Simulation summary

1. MgSc2SnO6 in R3, No. 146: DFT (r2SCAN) calculated VBM–CBM gap 4.55 eV
2. GaB2P2Sb in P3m1, at 20 GPa: hybrid DFT (HSE06) calculated VBM–CBM gap 0.35 eV